alpha-gallium sesquioxide (No. 167) by vdW-DF-cx -> calculated maximum gap around the Fermi energy 2.870 eV, calculated occupied-unoccupied gap 2.870 eV [measured: band gap 5.1 eV (α, corundum)]
CaMg3Mo4O16 (No. 5) by GGA-PBEsol -> ΔE_f -2.4 eV per atom
KNaMg2P2 (No. 99), neutral P monovacancy (site 2 of 2), 24-atom supercell, elemental reference states by r²SCAN -> formation energy E_f 4.1 eV
YPt2In (010) surface (No. 11), 4.4 Å thick by SOGGA -> calculated energy band gap 0.0 eV